{"formula": "Pd5Se2", "sg": "No. 15", "case": "(310) slab, slab: large", "xc": "the study of adsorption in BEEF-vdW (on RPBE's structures)", "standard deviation σ_BEEF of the binding energy of adsorbed OOH [eV]": 0.36}